DFT results

Compound & Symmetry & Method & Absorptive part of the interband relative permittivity at 0.5 eV & Absorptive part of the interband relative permittivity at 0.75 eV & Absorptive part of the interband relative permittivity at 1 eV & Absorptive part of the interband relative permittivity at 1.25 eV & Absorptive part of the interband relative permittivity at 1.5 eV & Absorptive part of the interband relative permittivity at 2 eV \\
\hline
Ta2CrB2 & P4/mbm & DFT (r2SCAN) & 50 & 48 & 48 & 46 & 32 & 22 \\
La2AgAl7 & P4mm & DFT (r2SCAN) & 103 & 51 & 52 & 41 & 32 & 28 \\
CuAuIn2 & Amm2 & DFT (r2SCAN) & 77 & 74 & 53 & 28 & 20 & 20 \\
PdAu2 & I4/mmm & DFT (r2SCAN) & 14 & 12 & 21 & 23 & 21 & 14 \\